formula	space group	method	relative total energy (P3m1 phase taken as zero) [meV per atom]
ordered ZnS0.5Se0.5	P-4m2	DFT (PBEsol)	-5.78
CuPt-ordered InGaAs2	R3m	r2SCAN meta-GGA	-10.35
ordered MgS0.5Te0.5	I-42d	PBEsol+D3	-34.08
ZrSSe	P21/m	rev-vdW-DF2	2.34
ordered ZnSe0.5Te0.5	R3m	r2SCAN meta-GGA	-5.00